the reaction HfCp2(NH)Cl* + H* → HfCp2(NH)* + HCl* on Hf/N-terminated HfN(100) was studied in RPBE//rev-vdW-DF2 (remark: the barrier may be far too high, as the path may not begin at the reactant's lowest pose; the path's real top is probably higher; probably too high; only an estimate, as no saddle converged; a reactant or product has no intact minimum), where its activation barrier from reactants adsorbed at infinite separation equals 2.47 eV.